1. α-quartz SiO2 in P3221, vacancy of Si next to interstitial H, charge 0, spin 1/2, about C1 symmetry, nucleus: O with 2 Si at 1.69 to 1.70 Å, part of the defect, 2.9 Å from the atom with the most spin: r2SCAN on HSE06 geometries (remark: in a test radical the isotropic part was over 25% off the all-electron value) ¹⁷O Fermi contact term 0.87 MHz, b(¹⁷O) in A∥ = a + 2b -0.31 MHz